Crystal & System & Theory & Remark & G(reactant complex) − G(separated reactants) at 25 °C [kJ mol⁻¹] & Gibbs energy change at 25 °C on going from the separated reactants to transition state 1 (Si-O formation accompanied by 2 H transfers) [kJ mol⁻¹] & ΔG for forming the first intermediate, an adduct, from the separate reactants at 25 °C [kJ mol⁻¹] & ΔG$_{TS2}$ (Si-Si breaking, T = 25 °C, relative to the free reactants) [kJ mol⁻¹] & Gibbs free energy of the second intermediate (bond cleaved, new group on the central atom) relative to the separated reactants at 25 °C [kJ mol⁻¹] & Free energy of the H-transfer transition state TS3 relative to the isolated reactants at 25 °C [kJ mol⁻¹] \\
\hline
Si–Si bond cleavage by water in the presence of aqueous ethylenediamine in the Si model cluster Si(SiH$_3$)(OH)$_2$-SiH$_3$ & 1 M etchant, 3 more waters treated explicitly, associative channel & PBE0-D3(BJ)/SMD//B3LYP-D4 & this method missed its lab check & -7.8 & 50.3 & 25.5 & 29.9 & -2.5 & -3.8 \\